r²SCAN predicts that 4H-SiC (P63mc) with Mg on 2.78% of the Si sites (1.3×10²¹ cm⁻³) (periodic array of neutral dopants, site beside 4 C (quasi-cubic), at the undoped r2SCAN lattice, site symmetry 3m) (remark: not checked against measurements; another form is close in energy, and other methods may prefer it) has an average first-shell distance around magnesium of 2.099 angstrom, a shortest nearest-neighbour bond length at the magnesium atom of 2.096 angstrom, a maximum Mg–ligand bond length of 2.109 angstrom, a shift of Mg away from its nominal lattice site of 0.03 angstrom, a magnetic moment per dopant atom of 2 Bohr magnetons and an average distance from the original host atom to its nearest neighbors before substitution of 1.885 angstrom.